Task: estimate the GGA-PBEsol result for NaAgCdSnO4 (I-4, #82).
Answer: volume 15.9 Å³ per atom

Q: What does r2SCAN+SOC give for Pd4AuSn (C2)?
A: The volume is 16.1 Å³ per atom.

Task: estimate the r2SCAN meta-GGA result for Sr4Mg4Si3Ge (Pm, #6).
Answer: density 3.286 g/cm³, mean distance to the nearest neighbour 2.943 Å, lattice constant a 7.823 Å, lattice constant b 4.607 Å, lattice constant c 8.476 Å and β of the conventional cell 90.11 °

Q: What does r2SCAN+D3(BJ) give for Pt5In (P-62m)?
A: The density of states within about 0.2 eV of the Fermi level is 1.007 states/eV per atom.

Q: What does HSE06 hybrid DFT give for CsOsF6 (R-3, #148) (remark: without LO-TO splitting)?
A: The highest zone-center phonon frequency is 692 cm⁻¹.

Task: estimate the r2SCAN meta-GGA result for Li2Al (C2/m).
Answer: mean distance from the Li site to its 12 nearest neighbours 2.900 Å

Q: What does HSE06@PBE give for Ba2ZnMoO6 (Fm-3m, #225)?
A: The calculated smallest direct gap is 4.215 eV.

Task: estimate the HSE06 hybrid DFT result for Cu6SiO8 (F-43m, #216).
Answer: largest spin moment on one atom 0.662 μB